1. IrF$_6$/CH$_3$OH thermal ALD process for Ir on Ir(100), doses: 10 Pa for 2 s then 100 Pa for 10 s, with 5 s purges: a mean-field microkinetic model on rev-vdW-DF2 (worse than guessing on published processes) (remark: this model missed its lab check; saturation is unsure, as dense layers rebuild the surface; no growth of Ir; that may be false, as this functional puts deposition too far uphill) net number of Ir atoms deposited per unit area per cycle at 200 °C 0.00 atoms/nm²
2. gaseous RuO2Cl2, name: dichlorodioxoruthenium: binary-encounter-Bethe (BEB) theory on G0W0 levels//ωB97X-D3(BJ) (remark: not checked against measurements) peak total electron-impact ionisation cross-section 14.0 Å², electron kinetic energy at the ionisation cross-section peak (E$_{peak}$) 81 eV